First-principles data

Q: What does r2SCAN+rVV10 give for a surface Mo atom (bonded to H and 10 Mo; level with the adsorbate-free surface's top heavy atom; one of 2 alike) beside the adsorbed product of the step Et* → CH2=CH2* + H* (earlier: Et is adsorbed alone) on pristine Mo(110) (coverage = 0.89/nm2) (remark: the product may have lower forms)?
A: The bonded Mo–H distance is 1.93 angstrom, the Mo-Mo bond length (min) is 2.65 angstrom and the length of the longest molybdenum–molybdenum bond is 3.15 angstrom.